Simulation summary

transition-state theory on r2SCAN+rVV10 (no better than guessing on published processes) gives the initial uptake of HfCl4 with no inhibitor on θ-TaN(0001), with a full layer of NH in the places of the next N versus amorphous SiO2 with 4.1 OH per nm² (precursor at 10 Pa) (remark: this method missed its lab check on sticking probabilities; first steps on ideal surfaces, not a film's selectivity; one patch of a glass that a learned potential made; the slab has a lower form; this approach missed its lab check on selectivity) a log10 of the uptake rate on NH-covered TaN over that on SiO2 (150 °C) of 0.0, a log10 of the uptake rate on NH-covered TaN over that on SiO2 (250 °C) of 0.0 and a log10 of the uptake rate on NH-covered TaN over that on SiO2 (350 °C) of 0.0.